Relaxed structures from a DFT study of N in place of O at the 180° domain wall on (010) in polar orthorhombic (Pca21) HfO2

They can include metastable forms and reference structures, such as a clean host or a free molecule. Learned potentials proposed many of the starting structures, and made any amorphous part.

The defect with the wall at one place (Hf56NO111, charge -1), relaxed in r2SCAN+rVV10:
168
Lattice="5.1112 5.1266 0 -5.1112 5.1266 0 0.0002 0.0001 34.3494" pbc="T T T"
O -1.234 1.347 0.241
O -3.79 6.344 0.241
O 1.321 6.343 0.241
O -1.234 6.473 0.241
Hf 0.094 2.742 1.119
Hf -2.462 4.948 1.119
Hf 2.649 4.948 1.119
Hf 0.094 7.869 1.119
O -3.109 3.197 2.044
O 2.002 3.197 2.044
O -0.553 4.494 2.043
O -0.553 9.62 2.043
O -0.542 1.925 2.835
O -3.097 5.767 2.836
O 2.014 5.767 2.835
O -0.542 7.051 2.835
Hf 0.109 0.175 3.771
Hf 0.109 5.301 3.771
Hf -2.447 7.517 3.771
Hf 2.665 7.517 3.771
O -1.168 3.796 4.665
O -3.723 3.897 4.664
O 1.388 3.897 4.665
O -1.168 8.923 4.664
O -1.174 1.232 5.121
O -1.174 6.359 5.121
O -3.73 6.461 5.121
O 1.382 6.461 5.121
Hf 0.108 2.737 6.038
Hf -2.448 4.956 6.038
Hf 2.663 4.956 6.038
Hf 0.108 7.864 6.037
O -3.12 3.218 6.97
O 1.991 3.217 6.97
O -0.565 4.476 6.97
O -0.564 9.603 6.97
O -0.572 1.907 7.724
O -3.128 5.787 7.723
O 1.983 5.788 7.722
O -0.573 7.033 7.722
Hf 0.104 0.172 8.692
Hf 0.103 5.301 8.69
Hf -2.452 7.522 8.691
Hf 2.659 7.523 8.692
O -1.167 3.792 9.579
O -3.722 3.905 9.58
O 1.389 3.905 9.577
O -1.166 8.915 9.578
O -1.179 1.23 10.026
O -1.178 6.357 10.027
O -3.734 6.464 10.027
O 1.376 6.465 10.025
Hf 0.106 2.74 10.96
Hf -2.449 4.959 10.964
Hf 2.66 4.957 10.962
Hf 0.105 7.862 10.966
O -3.125 3.219 11.882
O 1.988 3.215 11.881
O -0.57 4.478 11.887
O -0.571 9.604 11.881
O -0.584 1.905 12.628
O -3.142 5.792 12.638
O 1.96 5.796 12.626
O -0.588 7.029 12.637
Hf 0.094 0.172 13.61
Hf 0.092 5.293 13.622
Hf -2.471 7.527 13.621
Hf 2.649 7.52 13.611
O -1.19 3.793 14.497
O -3.74 3.894 14.488
O 1.397 3.919 14.485
O -1.173 8.914 14.487
O -1.194 1.217 14.913
O -1.196 6.362 14.945
O 1.368 6.463 14.946
O -3.747 6.453 14.955
Hf 0.082 2.72 15.922
Hf -2.466 4.95 15.872
Hf 2.661 4.963 15.88
Hf 0.085 7.858 15.88
O -3.162 3.222 16.8
O 2.007 3.207 16.784
O -0.576 4.519 16.781
O -0.586 9.574 16.794
N -0.594 1.908 17.59
O -3.1 5.754 17.594
O 1.91 5.766 17.561
O -0.604 7.046 17.581
Hf 0.067 0.213 18.498
Hf 0.058 5.305 18.516
Hf -2.499 7.514 18.514
Hf 2.679 7.489 18.477
O -1.214 3.822 19.434
O -3.756 3.881 19.437
O 1.338 3.882 19.417
O -1.223 8.935 19.415
O -3.754 6.443 19.905
O -1.21 6.378 19.891
O 1.349 6.429 19.89
O -1.215 1.237 19.958
Hf 0.089 7.871 20.742
Hf 0.07 2.734 20.756
Hf -2.484 4.941 20.758
Hf 2.625 4.943 20.765
O -3.122 3.198 21.726
O 1.983 3.195 21.716
O -0.563 4.482 21.717
O -0.57 9.6 21.723
O -0.542 1.938 22.527
O -3.107 5.748 22.521
O 2.006 5.75 22.523
O -0.55 7.057 22.508
Hf 0.096 0.175 23.408
Hf 0.095 5.306 23.407
Hf -2.458 7.507 23.405
Hf 2.654 7.508 23.415
O 1.331 3.782 24.316
O -1.226 3.905 24.317
O 3.885 3.901 24.318
O 1.33 8.908 24.32
O -1.192 1.209 24.806
O -1.192 6.339 24.801
O -3.746 6.474 24.805
O 1.363 6.474 24.805
Hf 0.034 2.739 25.654
Hf -2.523 4.948 25.657
Hf 2.588 4.945 25.656
Hf 0.033 7.866 25.657
O -1.874 3.198 26.605
O -4.43 4.488 26.606
O 0.681 4.487 26.605
O -1.874 8.325 26.607
O 0.66 1.929 27.4
O -1.895 5.758 27.4
O 3.214 5.757 27.401
O 0.66 7.055 27.401
Hf 0.012 0.175 28.308
Hf 0.013 5.301 28.308
Hf -2.543 7.512 28.309
Hf 2.569 7.513 28.308
O 1.299 3.799 29.222
O -1.257 3.888 29.221
O 3.854 3.888 29.222
O 1.299 8.926 29.222
O -1.263 1.328 29.687
O -3.819 6.36 29.687
O 1.292 6.36 29.687
O -1.263 6.454 29.687
Hf 0.015 2.737 30.571
Hf -2.54 4.951 30.571
Hf 2.571 4.951 30.571
Hf 0.016 7.864 30.571
O -1.891 3.202 31.509
O -4.447 4.487 31.509
O 0.664 4.487 31.509
O -1.891 8.328 31.509
O 0.671 1.931 32.304
O -1.885 5.758 32.304
O 3.227 5.758 32.304
O 0.671 7.058 32.304
Hf 0.026 0.179 33.223
Hf 0.026 5.305 33.223
Hf -2.53 7.511 33.223
Hf 2.581 7.511 33.223
O -1.202 3.781 34.105
O -3.757 3.91 34.105
O 1.354 3.91 34.105
O -1.202 8.907 34.105
